Computed values

Task: estimate the r2SCAN meta-GGA result for La at the Hf position adjacent to an interstitial Li atom in baddeleyite-type HfO2 (in the q = 0 charge state).
Answer: Bader charge of O (one atom 1.0 Å from the defect's centre) -1.33 e, Bader charge of O (one atom 2.2 Å from the defect's centre) -1.34 e, Bader charge of O (one atom 2.3 Å from the defect's centre) -1.34 e, Bader charge of O (mean over 2 atoms 2.6 Å from the defect's centre) -1.30 e, Bader charge of Hf (one atom 2.7 Å from the defect's centre) 2.60 e and Bader charge of Hf (one atom 2.9 Å from the defect's centre) 2.62 e